[r2SCAN+rVV10] amorphous 60Al2O3-40BaO (mol%) (remark: a learned potential made the glass): density = 3.798 g/cm³, Young's modulus = 83.1 GPa, mean coordination of the cations = 5.07, mean bond length = 2.184 Å, formation energy = -3.25 eV/atom
[DFT-r2SCAN] amorphous 40.3ZnO-15.6In2O3-29.9SnO2-14.3Ga2O3 (mol%) (remark: a learned potential made the glass): static dielectric constant = 14.3
[DFT-r2SCAN] amorphous As6Ge5Se89 (remark: a learned potential made the glass): static dielectric constant = 8.03
[DFT-r2SCAN] amorphous Ge36Si14Se50 (remark: a learned potential made the glass): static dielectric constant = 14.9
[r2SCAN with HSE06's shift] amorphous 51.5Al2O3-30.3SiO2-18.2HfO2 (mol%) (remark: a learned potential made the glass): calculated Tauc gap = 6.11 eV, refractive index at 633 nm = 1.697
[r2SCAN+rVV10] amorphous Ge10Te64S26 (remark: a learned potential made the glass): density = 4.862 g/cm³, Young's modulus = 17.9 GPa, mean coordination = 2.33, mean bond length = 2.592 Å, formation energy = 0.0114 eV/atom
[r2SCAN+rVV10] amorphous 53TiO2-38SiO2-9HfO2 (mol%) (remark: a learned potential made the glass): density = 3.586 g/cm³, Young's modulus = 82.5 GPa, mean coordination of the cations = 4.83, mean bond length = 1.833 Å, formation energy = -3.17 eV/atom
[r2SCAN+rVV10] amorphous 36.1Ta2O5-34TiO2-29.9SrO (mol%) (remark: a learned potential made the glass): density = 6.380 g/cm³, Young's modulus = 84.9 GPa, mean coordination of the cations = 6.08, mean bond length = 2.135 Å, formation energy = -3.20 eV/atom
[r2SCAN+rVV10] amorphous 51Ta2O5-29Al2O3-20Nb2O5 (mol%) (remark: a learned potential made the glass): density = 5.958 g/cm³, Young's modulus = 89.2 GPa, mean coordination of the cations = 5.30, mean bond length = 1.919 Å, formation energy = -3.02 eV/atom
[r2SCAN+rVV10] amorphous Sb44Te56 (remark: a learned potential made the glass): density = 5.899 g/cm³, Young's modulus = 21.2 GPa, mean coordination = 2.64, mean bond length = 2.898 Å, formation energy = 0.0147 eV/atom
[DFT-r2SCAN] amorphous 63.1SiO2-29.9GeO2-7P2O5 (mol%) (remark: a learned potential made the glass): static dielectric constant = 4.34
[DFT-r2SCAN] amorphous 94.7SiO2-5.3Li2O (mol%) (remark: a learned potential made the glass): static dielectric constant = 4.28
[DFT-r2SCAN] amorphous Ge19S71Te10 (remark: a learned potential made the glass): static dielectric constant = 7.71
[r2SCAN+rVV10] amorphous 76.7SiO2-12.2Al2O3-4.1La2O3-7ZnO (mol%) (remark: a learned potential made the glass): density = 2.861 g/cm³, Young's modulus = 76.8 GPa, mean coordination of the cations = 4.29, mean bond length = 1.784 Å, formation energy = -3.01 eV/atom
[DFT-r2SCAN] amorphous Zr75La25 oxide (remark: a learned potential made the glass): static dielectric constant = 22.9
[r2SCAN+rVV10] amorphous Si0.53Mg0.47O0.718N0.541 (remark: a learned potential made the glass): density = 2.870 g/cm³, Young's modulus = 142 GPa, mean coordination of the cations = 4.35, mean bond length = 1.889 Å, formation energy = -2.16 eV/atom